[DFT (r2SCAN)] triclinic MnSnSe4 [#2]: magnetic moment = 0.5 μB/atom
[PET-OMAD-S (machine-learned potential)] Sc3IrRh2Sn3 [P-62m], (10-10) surface, 6.4 Å film: surface energy = 1.5 J/m2
[DFT-PBEsol] MgCe2Ni2 [P4/mbm]: volume = 20 Å³/atom
[DFT (r2SCAN)] orthorhombic ZrMo2B4 (100) [#71], d_slab = 7.8 Å: mean distance to the nearest neighbour = 2.035 Å, distance between the film's outermost nuclei = 6.486 Å, shortest distance between two atoms = 1.759 Å
[DFT (LDA)] Rb4MnBr6 [R-3c], neutral H interstitial, 44-atom cell: net spin moment of the cell = 19 μB, largest spin moment on one atom = 4.790 μB
[DFT (LDA)] tetragonal YScAs (100) [#129], d_slab = 6.1 Å: density of states within about 0.2 eV of the Fermi level = 1.388 states/eV per atom
[PET-OMat-S (machine-learned potential)] rhombohedral Rb3SbF6 [#146], Hf replacing Sb (HfSb), 1 of 4 replaced: substitution energy = -6.0 eV
[DFT-PBEsol] orthorhombic Sr2CaIr (010) [#62], d_slab = 14.5 Å (remark: doubtful: the k-mesh, or the interpolation on it, may be too coarse): work function = 2.5 eV